DFT results

TiS2 in P-3m1, No. 164, sheet, 2-layer by optB88-vdW => cleaving energy 0.48 J/m^2
Be2PI in R3m, No. 160, sheet, 1L nanosheet by PBE+D3(BJ) => cleaving energy 0.41 J/m^2
Cs3RbBr2I2 in R-3m, (10-10) surface, 7.4 Å film by GGA-PBEsol => conduction band minimum below the vacuum level 1.75 eV
Pt2Al3(10-10) in P-3m1, No. 164, 14.6-Å-thick slab by GGA-PBEsol => E_vac − EF 4.69 eV
OsSe2 in Pa-3 by r²SCAN (remark: doubtful) => N(E) within ~0.4 eV of EF 0.062 states/eV per atom
Ca3Ag3PAs2 in P3, No. 143, V_Ca⁰, 27-atom supercell, elemental reference states by PBE+D3 (remark: doubtful: it includes the strain energy of another functional's geometry) => ΔEf 3.96 eV
CuPt-ordered Ga0.5Al0.5As(11-20), 6.0-Å-thick slab by DFT-LDA (remark: doubtful: it includes the strain energy of another functional's geometry) => E_surf 0.93 J/m^2
ThCu2Si2(100) in I4/mmm, No. 139, 6.1-Å-thick slab by GGA-PBEsol => E_surf 1.85 J/m^2
MnFe6 in C2/m by MEAM (force field) (remark: without LO-TO splitting) => top zone-centre optical mode 248 cm^-1
YSc3Al2N6 in Pm, No. 6 by PET-MAD-S 1.6 (machine-learned potential) => V/N 11.6 Å³ per atom
YScTaNbO8 in P2, No. 3 by SevenNet-0+D3(BJ) (machine-learned potential) => bulk modulus B 122 GPa
ordered Sc0.8Al0.2N(110) in I4/mmm, No. 139, 4.5-Å-thick slab by DFT-LDA (remark: doubtful: it includes the strain energy of another functional's geometry) => E_surf 1.57 J/m^2
Li3Cd(110) in Fm-3m, No. 225, 13.9-Å-thick slab by DFT-LDA => E_surf 0.85 J/m^2
ordered Zr0.5Ti0.5O2(010) in P21/m, No. 11, 3.8-Å-thick slab by r²SCAN => conduction band minimum below the vacuum level 3.38 eV
delta-HfN(001), 4.5-Å-thick slab by r²SCAN (remark: doubtful: it includes the strain energy of another functional's geometry) => E_surf 1.67 J/m^2
ordered Hf0.5Ti0.5O2 in I41/a, No. 88 by GGA-PBEsol => max. Γ phonon freq. (computed cell) 772.1 cm^-1